Relaxed structures from a DFT study of a C vacancy near the interface of Al2O3 on 4H-SiC(0001)

They can include metastable forms and reference structures, such as a clean host or a free molecule. Learned potentials proposed many of the starting structures, and made any amorphous part.

A periodic cell (Al50C74H4O81Si75, charge -2), relaxed in r2SCAN:
284
Lattice="11.0974 0 0 -0.4268 11.0892 0 0.2194 0.2714 24.2736" pbc="T T T"
C 8.172 0.793 0.113
C 10.32 3.077 0.212
C 7.309 3.743 0.205
C 4.276 4.433 0.166
C 6.479 6.651 0.216
C 0.432 8.202 0.198
C 5.58 9.624 0.169
C 0.051 0.087 0.282
C 5.171 1.514 0.299
C 3.424 7.509 0.269
C 8.672 8.909 0.254
C 2.582 10.473 0.271
C 2.207 2.333 0.365
C 1.287 5.232 0.369
C 9.455 5.975 0.417
Si 6.479 0.262 0.799
Si 8.601 2.518 0.79
Si 5.603 3.267 0.84
Si 4.734 6.185 0.765
Si 6.886 8.396 0.788
Si 0.452 1.838 0.878
Si 7.726 5.446 0.901
Si 1.698 7.012 0.865
Si 3.918 9.204 0.895
Si 0.867 9.894 0.877
Si 8.995 10.679 0.851
Si 3.489 1.07 0.97
Si 2.632 4.051 0.998
Si 9.909 7.694 0.986
Si 10.7 4.738 1.05
C 6.466 0.297 2.713
C 8.597 2.523 2.717
C 5.601 3.269 2.741
C 4.733 6.223 2.698
C 6.904 8.436 2.702
C 9.018 10.668 2.742
C 3.474 1.061 2.807
C 0.486 1.809 2.762
C 2.615 4.025 2.839
C 7.731 5.471 2.782
C 1.748 6.966 2.765
C 9.88 7.705 2.833
C 3.889 9.204 2.762
C 0.912 9.927 2.76
C 10.716 4.744 2.876
Si 1.756 0.568 3.403
Si 9.866 1.303 3.393
Si 6.891 2.028 3.366
Si 3.911 2.79 3.435
Si 8.996 4.236 3.437
Si 6.018 4.995 3.391
Si 3.044 5.76 3.42
Si 8.16 7.205 3.412
Si 5.183 7.946 3.358
Si 2.186 8.691 3.406
Si 10.295 9.441 3.413
Si 7.312 10.161 3.374
Si 4.34 10.91 3.41
Si 0.907 3.514 3.463
Si 0.059 6.482 3.469
C 1.764 0.579 5.268
C 9.87 1.303 5.284
C 6.885 2.031 5.268
C 3.905 2.784 5.311
C 0.911 3.519 5.33
C 9.012 4.249 5.316
C 6.027 4.997 5.283
C 3.045 5.748 5.305
C 0.06 6.481 5.339
C 8.164 7.216 5.295
C 5.178 7.947 5.258
C 2.191 8.694 5.284
C 10.298 9.447 5.285
C 7.306 10.162 5.264
C 4.326 10.908 5.289
Si 6.459 0.304 5.917
Si 3.468 1.051 5.928
Si 0.482 1.788 5.938
Si 8.586 2.524 5.933
Si 5.617 3.271 5.926
Si 2.621 4.019 5.949
Si 7.738 5.493 5.935
Si 4.755 6.23 5.929
Si 6.878 8.442 5.923
Si 3.898 9.177 5.926
Si 0.915 9.943 5.9
Si 9.009 10.663 5.92
Si 10.725 4.753 5.963
Si 1.766 6.982 5.968
Si 9.876 7.727 5.952
C 0.927 9.976 7.721
C 6.449 0.3 7.794
C 3.47 1.052 7.799
C 0.481 1.788 7.808
C 8.584 2.526 7.812
C 5.624 3.271 7.806
C 2.619 4.013 7.827
C 10.73 4.755 7.838
C 7.759 5.5 7.809
C 4.763 6.22 7.808
C 1.771 6.98 7.839
C 9.879 7.74 7.818
C 6.869 8.439 7.802
C 3.894 9.172 7.804
C 8.998 10.659 7.786
Si 8.147 0.792 8.443
Si 5.174 1.537 8.431
Si 4.336 4.496 8.444
Si 10.723 11.128 8.438
Si 2.192 2.273 8.451
Si 10.3 3.012 8.452
Si 7.329 3.787 8.458
Si 1.343 5.261 8.481
Si 9.469 6.025 8.47
Si 6.473 6.712 8.461
Si 3.483 7.448 8.474
Si 0.515 8.308 8.483
Si 8.572 8.938 8.462
Si 5.591 9.664 8.466
Si 2.601 10.409 8.468
C 8.108 0.794 10.335
C 5.155 1.531 10.299
C 10.296 2.982 10.33
C 4.338 4.467 10.334
C 9.504 6.047 10.338
C 6.497 6.689 10.342
C 8.492 8.946 10.331
C 2.584 10.34 10.328
C 10.694 11.035 10.272
C 2.189 2.255 10.355
C 7.336 3.801 10.366
C 1.352 5.246 10.38
C 3.551 7.406 10.356
C 5.576 9.658 10.368
Si 0.716 9.107 10.812
Si 3.436 0.975 10.943
Si 0.474 1.649 10.882
Si 8.572 2.506 10.888
Si 5.627 3.245 10.908
Si 2.625 3.989 10.948
Si 4.808 6.19 10.947
Si 3.858 9.159 10.94
Si 9.003 10.65 10.887
Si 6.401 0.294 10.971
Si 10.723 4.749 10.956
Si 7.822 5.553 11.037
Si 1.832 6.993 11.044
Si 9.853 7.827 11.04
Si 6.84 8.424 11.005
H 0.5 1.637 12.363
H 4.786 6.138 12.44
O 10.595 4.664 12.543
O 9.06 10.729 12.533
O 6.194 0.364 12.617
O 3.628 1.119 12.638
O 8.444 2.464 12.561
O 5.626 3.178 12.586
O 2.793 3.97 12.634
O 6.832 8.268 12.613
O 3.768 9.243 12.608
O 0.806 9.437 12.564
O 7.985 5.665 12.684
O 1.97 6.729 12.715
O 9.616 7.849 12.714
Al 4.246 10.803 13.435
Al 4.036 2.883 13.527
Al 9.346 4.086 13.635
Al 8.049 7.438 13.569
Al 9.591 1.014 13.728
Al 6.916 2.334 13.726
Al 1.96 8.423 13.663
Al 10.184 9.383 13.664
Al 2.597 5.421 13.923
O 10.334 2.6 14.132
O 10.519 11.087 14.383
O 7.982 1.016 14.603
O 5.148 1.954 14.636
O 7.74 3.745 14.61
O 8.647 8.972 14.646
O 2.684 10.123 14.602
O 3.961 4.391 14.723
O 2.902 7.095 14.79
O 0.439 8.664 14.82
O 2.042 1.687 14.922
Al 1.112 11.069 14.865
Al 0.71 2.811 15.044
O 1.294 4.548 14.975
O 9.776 5.192 15.068
O 5.138 10.46 15.129
O 7.631 6.817 15.261
Al 7.967 5.126 15.714
Al 6.692 11.159 15.754
Al 0.159 5.49 15.967
Al 3.802 9.605 16.039
Al 4.74 1.364 16.227
Al 8.145 8.395 16.225
Al 4.448 4.391 16.406
Al 2.859 7.162 16.523
O 10.947 2.388 16.632
Al 0.375 8.592 16.618
O 0.586 10.665 16.613
O 0.998 6.861 16.707
O 6.227 4.385 16.767
O 4.538 8.015 16.845
O 6.397 1.364 16.89
O 2.313 8.879 16.885
O 7.354 10.018 16.919
O 3.469 11.113 17.024
O 4.059 2.769 17.127
O 9.697 8.441 17.173
O 8.872 5.061 17.329
O 3.275 5.527 17.286
Al 0.231 0.933 17.531
O 0.334 4.69 17.635
Al 6.841 2.939 17.667
Al 10.023 3.569 17.735
O 7.289 7.454 17.733
Al 1.922 10.448 17.85
O 8.518 2.614 18.071
Al 5.63 7.786 18.214
O 1.834 1.112 18.365
Al 1.862 5.192 18.389
Al 8.647 6.484 18.353
O 9.66 11.234 18.541
Al 3.27 2.125 18.561
O 0.572 9.069 18.629
Al 7.11 10.32 18.687
O 5.54 9.485 18.909
Al 9.894 9.075 18.98
O 10.604 2.644 19.246
O 2.372 3.569 19.191
Al 9.146 1.472 19.39
O 6.165 3.457 19.351
O 9.82 7.241 19.431
O 2.674 10.027 19.37
O 4.592 1.195 19.473
O 5.359 6.46 19.519
O 7.36 0.819 19.562
O 8.184 9.313 19.617
O 1.689 6.445 19.682
Al 4.297 10.478 19.667
O 8.132 5.516 19.767
Al 1.78 8.424 19.826
Al 6.474 5.113 19.931
Al 1.003 2.849 20.092
Al 5.924 2.046 20.441
O 3.39 8.141 20.586
Al 9.428 6.286 20.922
O 10.209 9.707 20.944
O 1.512 1.377 21.026
Al 4.426 6.898 21.057
O 9.612 1.162 21.194
O 0.681 4.185 21.183
Al 1.505 5.816 21.422
Al 8.52 9.191 21.409
O 4.518 10.335 21.432
Al 11.152 0.271 21.477
O 1.369 9.074 21.518
O 4.426 2.563 21.596
O 3.423 5.477 21.596
O 11.018 6.843 21.735
O 8.282 7.4 21.713
O 7.205 2.344 21.788
O 6.445 5.147 21.776
O 5.732 7.885 21.848
O 9.25 4.691 22.011
Al 3.027 9.34 22.03
O 7.272 10.364 21.966
Al 2.98 1.452 22.11
Al 8.26 0.949 22.379
Al 7.657 3.96 22.517
Al -0.003 8.521 22.53
Al 5.755 9.603 22.483
Al 3.941 4.07 22.611
Al 6.883 6.787 22.566
Al 10.847 4.208 22.731
O 2.748 10.969 23.014
O 0.387 0.366 23.129
O 3.522 8.045 23.11
O 9.37 9.153 23.111
O 2.6 2.828 23.161
O 1.233 5.262 23.212
H 5.371 1.78 23.48
H 9.726 6.294 23.603

A periodic cell (Al50C74H4O81Si75, charge -1, net moment 1 μB), relaxed in r2SCAN:
284
Lattice="11.0974 0 0 -0.4268 11.0892 0 0.2194 0.2714 24.2736" pbc="T T T"
C 8.174 0.795 0.115
C 10.32 3.08 0.214
C 7.31 3.746 0.209
C 4.277 4.436 0.17
C 6.48 6.653 0.22
C 0.433 8.204 0.199
C 5.582 9.625 0.173
C 0.053 0.089 0.285
C 5.173 1.517 0.302
C 3.425 7.51 0.275
C 8.673 8.91 0.257
C 2.584 10.474 0.276
C 2.208 2.335 0.368
C 1.287 5.234 0.371
C 9.455 5.977 0.42
Si 6.481 0.264 0.799
Si 8.601 2.52 0.79
Si 5.605 3.269 0.84
Si 4.735 6.186 0.767
Si 6.888 8.397 0.79
Si 0.452 1.841 0.876
Si 7.727 5.448 0.904
Si 1.698 7.013 0.865
Si 3.92 9.205 0.897
Si 0.869 9.895 0.877
Si 8.995 10.681 0.851
Si 3.491 1.072 0.97
Si 2.633 4.054 0.999
Si 9.91 7.696 0.985
Si 10.7 4.74 1.051
C 6.467 0.298 2.716
C 8.597 2.524 2.72
C 5.601 3.271 2.745
C 4.732 6.224 2.704
C 6.905 8.437 2.708
C 9.018 10.669 2.745
C 3.476 1.064 2.809
C 0.485 1.811 2.763
C 2.615 4.029 2.842
C 7.731 5.473 2.788
C 1.746 6.968 2.769
C 9.88 7.706 2.836
C 3.89 9.204 2.767
C 0.913 9.929 2.763
C 10.714 4.746 2.88
Si 1.757 0.572 3.395
Si 9.866 1.304 3.39
Si 6.89 2.029 3.365
Si 3.912 2.794 3.433
Si 8.994 4.237 3.436
Si 6.017 4.998 3.393
Si 3.042 5.763 3.422
Si 8.161 7.206 3.414
Si 5.185 7.947 3.36
Si 2.186 8.692 3.404
Si 10.295 9.442 3.41
Si 7.312 10.162 3.374
Si 4.341 10.911 3.407
Si 0.907 3.516 3.459
Si 0.059 6.483 3.468
C 1.765 0.586 5.262
C 9.868 1.303 5.286
C 6.882 2.031 5.271
C 3.904 2.788 5.312
C 0.91 3.52 5.33
C 9.008 4.249 5.319
C 6.024 5.001 5.29
C 3.04 5.753 5.315
C 0.058 6.481 5.343
C 8.167 7.217 5.306
C 5.18 7.948 5.266
C 2.19 8.694 5.287
C 10.298 9.447 5.287
C 7.306 10.161 5.27
C 4.325 10.909 5.291
Si 6.458 0.303 5.914
Si 3.469 1.056 5.918
Si 0.481 1.791 5.928
Si 8.581 2.523 5.93
Si 5.615 3.273 5.925
Si 2.619 4.021 5.946
Si 7.735 5.493 5.937
Si 4.751 6.233 5.934
Si 6.88 8.442 5.927
Si 3.899 9.177 5.921
Si 0.916 9.951 5.879
Si 9.008 10.663 5.915
Si 10.721 4.75 5.958
Si 1.758 6.985 5.97
Si 9.88 7.727 5.953
C 0.932 9.994 7.701
C 6.447 0.294 7.796
C 3.473 1.058 7.795
C 0.479 1.791 7.806
C 8.577 2.52 7.814
C 5.62 3.272 7.81
C 2.615 4.015 7.828
C 10.722 4.748 7.836
C 7.753 5.498 7.816
C 4.752 6.224 7.821
C 9.893 7.739 7.836
C 6.875 8.436 7.813
C 3.893 9.17 7.807
C 9 10.656 7.791
C 1.754 6.986 7.859
Si 8.143 0.785 8.439
Si 5.178 1.537 8.426
Si 2.191 2.276 8.446
Si 10.29 3.005 8.443
Si 4.33 4.495 8.447
Si 2.611 10.418 8.432
Si 10.722 11.138 8.408
Si 7.323 3.782 8.461
Si 1.33 5.25 8.479
Si 9.464 6.015 8.466
Si 6.464 6.708 8.468
Si 3.463 7.448 8.481
Si 0.522 8.345 8.478
Si 8.582 8.929 8.466
Si 5.594 9.658 8.464
C 8.111 0.763 10.334
C 5.154 1.516 10.298
C 10.282 2.943 10.324
C 4.326 4.46 10.341
C 9.486 5.999 10.335
C 8.554 8.904 10.343
C 2.564 10.337 10.319
C 10.717 11.021 10.273
C 2.188 2.243 10.353
C 7.326 3.781 10.374
C 1.328 5.188 10.377
C 6.467 6.681 10.353
C 3.46 7.404 10.373
C 5.574 9.634 10.371
Si 0.784 9.446 10.729
Si 3.444 0.987 10.947
Si 0.479 1.66 10.887
Si 8.559 2.48 10.893
Si 5.617 3.235 10.919
Si 3.85 9.136 10.947
Si 8.999 10.622 10.893
Si 6.397 0.273 10.975
Si 2.62 3.97 10.955
Si 10.7 4.696 10.951
Si 7.798 5.533 11.046
Si 4.762 6.189 10.959
Si 6.86 8.401 11.013
Si 1.709 6.911 11.066
Si 9.919 7.721 11.062
H 0.5 1.625 12.364
O 10.581 4.642 12.536
H 4.744 6.146 12.452
O 0.84 9.442 12.455
O 9.069 10.714 12.533
O 6.183 0.339 12.615
O 3.619 1.109 12.631
O 8.44 2.431 12.562
O 5.612 3.164 12.594
O 2.78 3.965 12.638
O 6.862 8.266 12.618
O 3.742 9.232 12.61
O 7.985 5.668 12.685
O 1.918 6.731 12.722
O 9.667 7.836 12.715
Al 4.013 2.873 13.549
Al 4.241 10.803 13.456
Al 8.071 7.426 13.578
Al 1.999 8.447 13.639
Al 9.584 1.022 13.727
Al 6.909 2.331 13.738
Al 9.345 4.085 13.652
Al 10.173 9.399 13.666
Al 2.588 5.421 13.935
O 10.333 2.601 14.134
O 10.537 11.101 14.349
O 7.978 1.007 14.601
O 5.137 1.929 14.633
O 7.735 3.743 14.603
O 8.668 8.955 14.64
O 2.698 10.148 14.585
O 3.953 4.385 14.728
O 2.92 7.105 14.768
O 0.471 8.73 14.766
O 2.053 1.705 14.9
Al 1.12 11.084 14.878
Al 0.711 2.818 15.046
O 1.284 4.555 14.971
O 9.767 5.197 15.062
O 5.151 10.436 15.125
O 7.631 6.816 15.26
Al 7.95 5.123 15.723
Al 6.688 11.158 15.761
Al 0.147 5.494 15.969
Al 3.812 9.607 16.046
Al 4.739 1.376 16.242
Al 8.148 8.395 16.229
Al 4.446 4.398 16.413
Al 2.849 7.168 16.507
O 10.959 2.397 16.631
O 0.979 6.887 16.646
Al 0.376 8.616 16.583
O 0.583 10.683 16.609
O 6.234 4.385 16.761
O 6.4 1.37 16.887
O 4.529 8.015 16.852
O 2.305 8.89 16.855
O 7.361 10.017 16.914
O 3.469 11.118 17.015
O 4.06 2.778 17.137
O 9.709 8.464 17.154
O 8.878 5.062 17.325
O 3.261 5.534 17.276
Al 0.235 0.949 17.552
O 0.341 4.708 17.637
Al 6.847 2.941 17.678
Al 10.033 3.576 17.741
O 7.294 7.453 17.729
Al 1.919 10.446 17.851
O 8.527 2.62 18.076
Al 5.632 7.786 18.217
O 1.844 1.108 18.369
Al 1.873 5.181 18.405
Al 8.643 6.476 18.359
O 9.661 11.234 18.541
Al 3.278 2.124 18.574
O 0.582 9.079 18.623
Al 7.12 10.32 18.688
O 5.549 9.485 18.907
Al 9.902 9.075 18.972
O 10.623 2.633 19.236
O 2.377 3.566 19.2
Al 9.15 1.471 19.395
O 6.166 3.459 19.352
O 9.823 7.241 19.419
O 2.692 10.014 19.354
O 4.6 1.193 19.473
O 5.361 6.461 19.521
O 7.366 0.82 19.558
O 8.193 9.31 19.613
O 1.694 6.446 19.679
Al 4.307 10.476 19.672
O 8.134 5.512 19.769
Al 1.785 8.428 19.829
Al 6.475 5.114 19.94
Al 1.009 2.849 20.105
Al 5.927 2.048 20.447
O 3.389 8.139 20.597
Al 9.434 6.29 20.921
O 10.212 9.705 20.948
O 1.519 1.376 21.031
Al 4.429 6.899 21.062
O 9.619 1.166 21.195
O 0.68 4.19 21.183
Al 1.509 5.821 21.424
Al 8.522 9.192 21.407
O 4.519 10.335 21.436
Al 11.158 0.269 21.48
O 1.372 9.089 21.517
O 4.429 2.563 21.598
O 3.425 5.476 21.597
O 11.024 6.85 21.731
O 8.285 7.401 21.711
O 7.21 2.346 21.788
O 6.446 5.149 21.781
O 5.734 7.886 21.852
O 9.252 4.696 22.013
Al 3.03 9.34 22.037
O 7.275 10.367 21.964
Al 2.986 1.452 22.117
Al 8.265 0.95 22.379
Al 7.66 3.962 22.519
Al -0.002 8.529 22.526
Al 5.759 9.606 22.485
Al 3.945 4.072 22.613
Al 6.887 6.79 22.569
Al 10.847 4.212 22.733
O 2.754 10.97 23.021
O 0.389 0.364 23.133
O 3.522 8.044 23.117
O 9.369 9.154 23.114
O 2.604 2.83 23.164
O 1.232 5.266 23.215
H 5.374 1.783 23.482
H 9.724 6.295 23.607

A periodic cell (Al50C74H4O81Si75), relaxed in r2SCAN:
284
Lattice="11.0974 0 0 -0.4268 11.0892 0 0.2194 0.2714 24.2736" pbc="T T T"
C 8.177 0.798 0.118
C 10.323 3.084 0.219
C 7.313 3.75 0.212
C 4.28 4.441 0.173
C 6.482 6.657 0.225
C 0.436 8.209 0.201
C 5.584 9.628 0.178
C 0.056 0.092 0.289
C 5.176 1.521 0.308
C 3.428 7.514 0.284
C 8.674 8.914 0.26
C 2.588 10.478 0.284
C 2.211 2.339 0.371
C 1.289 5.239 0.373
C 9.457 5.983 0.424
Si 6.484 0.267 0.801
Si 8.604 2.523 0.79
Si 5.608 3.275 0.841
Si 4.737 6.191 0.77
Si 6.89 8.401 0.793
Si 0.455 1.845 0.877
Si 7.729 5.453 0.906
Si 1.7 7.018 0.867
Si 3.923 9.209 0.903
Si 0.872 9.899 0.88
Si 8.998 10.684 0.853
Si 3.494 1.077 0.974
Si 2.635 4.06 0.998
Si 9.913 7.702 0.986
Si 10.702 4.745 1.052
C 6.47 0.302 2.721
C 8.599 2.528 2.724
C 5.605 3.279 2.748
C 4.734 6.231 2.712
C 6.909 8.441 2.716
C 3.479 1.07 2.815
C 0.488 1.815 2.767
C 2.617 4.037 2.844
C 7.732 5.48 2.795
C 1.748 6.974 2.775
C 9.883 7.712 2.841
C 3.894 9.209 2.776
C 0.916 9.933 2.77
C 9.022 10.673 2.751
C 10.715 4.751 2.882
Si 1.759 0.575 3.396
Si 9.868 1.309 3.389
Si 6.891 2.035 3.364
Si 3.914 2.803 3.429
Si 8.995 4.241 3.436
Si 6.018 5.006 3.395
Si 3.044 5.772 3.423
Si 8.166 7.212 3.418
Si 5.19 7.952 3.364
Si 2.189 8.697 3.407
Si 10.299 9.446 3.413
Si 7.316 10.166 3.377
Si 4.345 10.917 3.407
Si 0.909 3.523 3.455
Si 0.06 6.487 3.467
C 1.768 0.589 5.27
C 9.87 1.308 5.29
C 6.881 2.038 5.274
C 3.905 2.801 5.309
C 0.912 3.528 5.328
C 9.006 4.253 5.323
C 6.021 5.012 5.297
C 3.039 5.765 5.323
C 0.06 6.483 5.345
C 8.176 7.222 5.319
C 5.188 7.955 5.277
C 2.194 8.7 5.298
C 10.306 9.45 5.298
C 7.312 10.167 5.278
C 4.329 10.916 5.294
Si 6.462 0.31 5.912
Si 3.476 1.071 5.905
Si 0.484 1.801 5.918
Si 8.58 2.527 5.927
Si 5.615 3.284 5.922
Si 2.619 4.031 5.94
Si 7.732 5.498 5.938
Si 4.748 6.245 5.942
Si 6.891 8.448 5.935
Si 3.907 9.183 5.919
Si 0.922 9.955 5.885
Si 9.014 10.667 5.915
Si 10.719 4.753 5.951
Si 1.754 6.991 5.971
Si 9.891 7.728 5.958
C 0.944 10.001 7.727
C 6.452 0.299 7.798
C 3.485 1.083 7.781
C 0.486 1.806 7.797
C 8.572 2.519 7.816
C 5.617 3.287 7.811
C 2.613 4.029 7.825
C 10.715 4.747 7.832
C 7.743 5.502 7.822
C 4.74 6.243 7.838
C 6.894 8.441 7.832
C 3.903 9.178 7.812
C 9.013 10.657 7.8
C 1.739 6.995 7.875
C 9.915 7.734 7.857
Si 8.148 0.781 8.437
Si 5.19 1.554 8.42
Si 2.197 2.293 8.434
Si 10.283 3.005 8.43
Si 2.65 10.453 8.398
Si 10.727 11.168 8.388
Si 7.318 3.783 8.463
Si 4.325 4.509 8.451
Si 1.317 5.244 8.477
Si 9.453 6 8.466
Si 6.454 6.715 8.476
Si 3.437 7.464 8.492
Si 0.532 8.353 8.504
Si 8.614 8.92 8.477
Si 5.609 9.661 8.466
C 8.129 0.728 10.334
C 5.181 1.537 10.292
C 2.199 2.258 10.342
C 10.262 2.919 10.31
C 4.311 4.478 10.349
C 9.43 5.919 10.331
C 2.65 10.426 10.289
C 10.735 11.091 10.268
C 7.314 3.762 10.38
C 1.287 5.133 10.372
C 6.424 6.686 10.365
C 3.311 7.442 10.396
C 8.69 8.849 10.363
C 5.603 9.62 10.376
Si 0.932 9.791 10.676
Si 3.489 1.048 10.937
Si 0.488 1.714 10.888
Si 8.548 2.454 10.894
Si 5.611 3.25 10.93
Si 10.657 4.634 10.939
Si 9.03 10.597 10.9
Si 6.408 0.271 10.978
Si 2.613 3.972 10.958
Si 4.687 6.22 10.972
Si 6.91 8.384 11.021
Si 3.86 9.143 10.953
Si 7.749 5.505 11.052
Si 1.496 6.826 11.102
Si 10.014 7.516 11.11
O 0.912 9.342 12.274
H 0.511 1.662 12.363
O 10.549 4.619 12.526
H 4.677 6.186 12.463
O 9.077 10.681 12.536
O 6.189 0.357 12.615
O 3.621 1.125 12.617
O 8.442 2.394 12.561
O 5.601 3.167 12.602
O 2.766 3.967 12.639
O 6.898 8.27 12.621
O 3.75 9.248 12.607
O 7.956 5.667 12.683
O 1.841 6.717 12.729
O 9.705 7.798 12.727
Al 4.245 10.827 13.471
Al 3.998 2.871 13.561
Al 8.07 7.387 13.587
Al 2.025 8.44 13.617
Al 9.578 1.017 13.725
Al 6.898 2.301 13.733
Al 9.34 4.058 13.671
Al 10.113 9.39 13.693
Al 2.569 5.409 13.94
O 10.335 2.585 14.137
O 10.554 11.092 14.307
O 7.978 0.982 14.6
O 5.119 1.893 14.623
O 7.726 3.719 14.594
O 8.652 8.926 14.644
O 2.694 10.159 14.558
O 3.941 4.373 14.732
O 2.929 7.102 14.737
O 0.48 8.764 14.696
O 2.056 1.71 14.886
Al 1.123 11.089 14.886
O 1.269 4.551 14.966
Al 0.71 2.814 15.055
O 9.751 5.182 15.056
O 5.157 10.413 15.115
O 7.619 6.794 15.262
Al 7.926 5.098 15.731
Al 6.682 11.146 15.769
Al 0.128 5.487 15.968
Al 3.813 9.601 16.039
Al 8.134 8.376 16.242
Al 4.733 1.377 16.251
Al 4.44 4.395 16.419
Al 2.837 7.165 16.485
Al 0.369 8.623 16.544
O 10.965 2.393 16.633
O 0.96 6.899 16.585
O 0.569 10.683 16.598
O 6.234 4.371 16.752
O 2.289 8.889 16.811
O 6.397 1.366 16.881
O 4.515 8.009 16.853
O 7.356 10.002 16.914
O 3.46 11.111 16.996
O 4.055 2.775 17.141
O 9.712 8.47 17.134
O 8.875 5.05 17.322
O 3.245 5.532 17.262
Al 0.233 0.95 17.569
O 0.339 4.715 17.634
Al 6.848 2.931 17.688
Al 10.035 3.571 17.747
O 7.29 7.441 17.727
Al 1.913 10.431 17.843
O 8.53 2.614 18.08
Al 5.624 7.78 18.218
O 1.849 1.089 18.366
Al 1.876 5.167 18.413
Al 8.635 6.459 18.364
O 9.656 11.224 18.54
Al 3.275 2.113 18.582
O 0.586 9.079 18.616
Al 7.123 10.311 18.692
O 5.551 9.476 18.907
Al 9.905 9.068 18.964
O 10.635 2.617 19.229
O 2.374 3.556 19.201
O 2.712 9.983 19.324
Al 9.15 1.461 19.399
O 6.162 3.455 19.352
O 9.823 7.232 19.407
O 4.6 1.184 19.472
O 5.357 6.455 19.521
O 7.365 0.814 19.554
O 8.195 9.298 19.61
O 1.696 6.441 19.672
Al 4.312 10.468 19.673
O 8.132 5.502 19.774
Al 1.784 8.427 19.832
Al 6.471 5.109 19.947
Al 1.008 2.846 20.119
Al 5.924 2.044 20.453
O 3.374 8.127 20.619
Al 9.439 6.291 20.921
O 10.21 9.699 20.949
O 1.525 1.371 21.033
Al 4.43 6.895 21.067
O 9.624 1.161 21.196
O 0.678 4.192 21.185
Al 1.513 5.823 21.424
Al 8.521 9.19 21.407
O 4.515 10.331 21.436
Al 11.164 0.261 21.484
O 1.371 9.118 21.515
O 4.431 2.559 21.599
O 3.425 5.471 21.598
O 11.032 6.86 21.723
O 8.288 7.399 21.71
O 7.214 2.345 21.788
O 6.444 5.148 21.786
O 5.734 7.885 21.854
O 9.255 4.7 22.016
Al 3.028 9.338 22.047
O 7.273 10.367 21.963
Al 2.988 1.45 22.124
Al 8.268 0.948 22.38
Al 7.664 3.963 22.52
Al -0.001 8.538 22.523
Al 5.758 9.605 22.487
Al 3.949 4.071 22.615
Al 6.889 6.79 22.571
Al 10.849 4.215 22.736
O 2.762 10.971 23.032
O 0.394 0.368 23.137
O 3.524 8.047 23.129
O 9.368 9.157 23.117
O 2.607 2.832 23.168
O 1.23 5.272 23.216
H 5.377 1.787 23.488
H 9.724 6.301 23.61
